Q: What does rev-vdW-DF2//r²SCAN+rVV10 give for the reaction CH2CH(CH3)2* → H* + CH2C(CH3)2(g) (β-hydride elimination; the group's β H atom goes to the Si atom that bore the alkyl) at the two atoms of one dimer (Si-CH2CH(CH3)2 and Si-H) on otherwise hydrogen-terminated Si(001)-2×1 surface (lateral cell size 2.36 nm²) (remark: not checked against measurements)?
A: The activation energy E_a is 2.74 eV and the reverse barrier height measured from the adsorbed product state is 1.54 eV.

Task: estimate the r²SCAN+rVV10 result for the reaction O-SiMe2(NMe2)* → O-SiHMe2* + MeN=CH2 (β-hydride elimination; following O-H* + SiMe2(NMe2)2 → O-SiMe2(NMe2)* + HNMe2; the grafted Si is bonded to one O of the surface) on α-cristobalite SiO2(101) terminated by 4.9 non-geminal single silanol groups per nm² (lateral cell area of 1.63 nm²) (remark: not checked against measurements).
Answer: forward activation energy 3.63 eV and reverse reaction barrier relative to the adsorbed product state 1.45 eV

Q: What does rev-vdW-DF2//r²SCAN+rVV10 give for the ligand transfer F* + SiHCl(CH3)2 → Cl* + SiHF(CH3)2, which hands Cl to a top Hf atom (originally bonded to 5 F and 1 O) on amorphous HfO2 with 6.7×10¹⁴ F atoms/cm² (A = 1.19 nm² per surface cell) (remark: r2SCAN+rVV10 missed its lab check on barriers; a higher saddle may lie on the way; one patch of a glass that a learned potential made; the barrier may be largely the molecule's release from another site; the surface is metastable, as it has a lower form)?
A: The E(TS) − E(adsorbed state) is 1.02 eV, the saddle-point energy relative to the separated reactants is 0.17 eV, the activation energy of the reverse reaction, measured from the adsorbed products is 0.70 eV and the overall barrier including desorption (largest rise from any state to a later one) is 1.02 eV.

Q: What does HSE06-D3(BJ)//r²SCAN+rVV10 give for the etch step (*Ge)(*Si)GeCl2 + HCl(g) → (*Si)GeCl3 + *GeH (HCl breaking the Ge-Ge back bond; once the site has reacted with 1 HCl) on Si0.5Ge0.5(100)-(2×1):Cl (one Cl per dimer atom) (at the Ge that starts bonded to Cl at 2.17, Cl at 2.18, Si at 2.41 and Ge at 2.45 Å, whose 2.45 Å bond breaks, 1.22 nm² cell) (remark: r2SCAN+rVV10 missed its lab check on barriers; includes the strain of a crowded layer; one random arrangement of the alloy)?
A: The E_act (adsorbed reactants → TS) is 1.96 eV, the saddle-point energy relative to the separated-reactant asymptote is 1.76 eV, the reverse activation energy is 1.65 eV and the overall activation energy (maximum energy increase from any state to any subsequent state) is 1.96 eV.